First-principles data

Neutral vanadium on the Ta site (site 1 of 2) in trigonal Ta₂NbV₂N₅ (P3m1) (supercell of 40 atoms) was studied in r²SCAN, where its mean outward shift of the defect site's first shell of neighbours equals -0.030 Å and its largest shift of a host atom equals 0.045 Å.
A sheet of HfS2 was studied in MGGAC, where its ionization energy equals 7.18 eV.
monoclinic Ru₃Pt₂Ni (Cm) was studied in HSE, where its density of states within about 0.2 eV of the Fermi level equals 0.792 states/eV per atom.
Within GGA-PBEsol, orthorhombic Ca₃MgAg₂Tl₆Al₃ (F222) (remark: doubtful: the cell and its end members may not have kept one structure) is found to have an energy of mixing from CaMgTl2Al and CaAgTl2Al in the I-4m2 structure of -0.896 meV/atom.
Within r2SCAN+D3(BJ), a neutral S vacancy (site 2 of 4) in CsVP2S7 (C2) (33-atom cell) is found to have a net spin moment of the cell of 6 μB and a largest spin moment on one atom of 1.807 μB.
Within r²SCAN, a Na atom occupying a Pt lattice site (Na_Pt) (site 3 of 3) in tetragonal Pt₃Al (P4/mbm) (8.33% Na doping) is found to have a lattice constant a of 5.469 Å, a lattice constant c of 7.967 Å and a change in volume per atom of 0.975 %.
Within r²SCAN, Os substituting for Ru in RuAl2 (Fddd) (1 in 8) is found to have a lattice constant a of 4.703 Å, a lattice constant b of 7.986 Å, a lattice constant c of 8.789 Å, a mean distance from the doped site to its 10 nearest neighbours of 2.643 Å and a change in volume per atom of 0.087 %.
Ge substituting for B in Mg3BN3 (P63/mmc) (1 in 8) was studied in r2SCAN+rVV10, where its net spin moment of the cell equals 1 μB and its largest spin moment on one atom equals 0.190 μB.
A Cd atom occupying a Ga lattice site (Cd_Ga) (site 2 of 5) in orthorhombic Ba₂CuGa₇ (Cmm2) (site fraction 1/21) was studied in GGA-PBEsol (remark: doubtful), where its density of states within about 0.4 eV of the Fermi level equals 0.363 states/eV per atom.
Within HISS, tetragonal BaIrNiSi₂ (I4̄m2) is found to have a density of states within about 0.4 eV of the Fermi level of 0.350 states/eV per atom.
Neutral Te on the Mn site (Te_Mn) in tetragonal Ag₂MnGeTe₄ (I4̄2m) (supercell of 32 atoms) was studied in GGA-PBEsol, where its mean outward shift of the defect site's first shell of neighbours equals 0.364 Å and its largest shift of a host atom equals 0.370 Å.
Within HSE, a Mg atom occupying a Na lattice site (Mg_Na) in trigonal CsNaPH (P3m1) (site fraction 1/9) is found to have a computed widest gap near the Fermi level of 0.967 eV, a computed gap between filled and empty levels of 0.146 eV and a net spin moment of the cell of 1 μB.
A thin film exposing the (0001) face of magnesium bismuthide (roughly 14 angstroms thick) was studied in HSE12s, where its computed band gap equals 0.65 eV.
An In atom occupying an Os lattice site (In_Os) in monoclinic Cs₂K₂OsO₄ (C2/m) (site fraction 1/4) was studied in r²SCAN, where its net spin moment of the cell equals 5 μB and its largest spin moment on one atom equals 0.841 μB.
Within GGA-PBEsol, La3SnSb2 (Immm) is found to have an elastic Debye temperature of 194.9 K.
Within GGA-PBEsol, the (010) surface plane of orthorhombic Ti₆RuCu₅ (Cmm2) (13.1 Å thick) is found to have a surface energy of 1.93 J/m2.
The (101̄0) surface plane of hexagonal Al₃As₂Sb (P6₃mc) (10.7 Å thick) was studied in HSE12s, where its ionization energy equals 5.18 eV.
The (100) surface plane of orthorhombic CuZn₃Ga (Cmcm) (8.6 Å thick) was studied in LDA, where its work function equals 4.79 eV.
Neutral O in an interstitial position (Oᵢ) in monoclinic In₃Al₃As₄Sb₂ (Cm) (36-atom cell, μ_i = μ_i(pure element)) was studied in vdW-DF-cx (remark: doubtful: it includes the strain energy of another functional's geometry), where its defect formation energy equals -2.06 eV.
Within r²SCAN, the (100) surface of SrSnS2F (P4/nmm) (3.9 Å film) is found to have a surface energy of 0.50 J/m2.
The (001) surface of Sr2Pd2In3 (C2/m) (20.9 Å film) was studied in HSE (remark: doubtful: it includes the strain energy of another functional's geometry), where its surface energy equals 0.86 J/m2.
Within SCAN+rVV10, monoclinic PdFePt₅ (Cm) (remark: doubtful: it includes the strain energy of another functional's geometry) is found to have an energy of formation of -0.18 eV/atom.
Within r²SCAN, a Cr atom occupying a Se lattice site (Cr_Se) in orthorhombic EuSeO₃Cl (Pnma) (site fraction 1/4) (remark: doubtful: the run may have ended in a false, metastable or unconverged electronic or spin state) is found to have a density of states within about 0.4 eV of the Fermi level of 0.385 states/eV per atom, a spin polarisation near the Fermi level of 99.97 % and a largest spin moment on one atom of 6.314 μB.
Within GGA-PBEsol, tetragonal Zr₄Si₄Te₂SeS (I4mm) is found to have a computed band gap of 0.00 eV.